NaPbZrVO6 (space group R3m) by r2SCAN → crystal density 6.11 g/cc, energy above the convex hull of competing phases 131 meV atom⁻¹, E_coh 5.66 eV/atom
AgZn2Ga (space group P-6m2) by r2SCAN+rVV10 → crystal density 8.22 g/cc, E_coh 2.36 eV/atom, density of states at the Fermi level 0.22 per eV per atom
tetragonal Hg₄MgS₅ (space group I4̄m2, tetragonal) by r2SCAN+rVV10 → crystal density 6.57 g/cc, energy above the convex hull of competing phases 50 meV atom⁻¹, E_coh 2.50 eV/atom
orthorhombic diholmium tritelluride (space group Fddd, orthorhombic) by r2SCAN+rVV10 → crystal density 7.00 g/cc, energy above the convex hull of competing phases -98 meV atom⁻¹
rhombohedral Al₃GaCaON₄ (space group R3m, rhombohedral) by r2SCAN → crystal density 3.87 g/cc, energy above the convex hull of competing phases 66 meV atom⁻¹, E_coh 5.45 eV/atom
trigonal barium zinc oxide (space group P3₁21, trigonal) by r2SCAN → crystal density 5.80 g/cc, energy above the convex hull of competing phases -11 meV atom⁻¹, E_coh 4.56 eV/atom
Y2NbRu2 (space group Fdd2) by r2SCAN → crystal density 7.34 g/cc, energy above the convex hull of competing phases 62 meV atom⁻¹, E_coh 5.73 eV/atom, density of states at the Fermi level 0.92 per eV per atom
cubic Fe₂Li₃Na₃F₁₂ (space group Ia3̄d, cubic) by r2SCAN → crystal density 3.07 g/cc, energy above the convex hull of competing phases -9 meV atom⁻¹, E_coh 4.33 eV/atom [lab value: density = 2.995 g/cm³ (garnet, powder, experimental density, not X-ray)]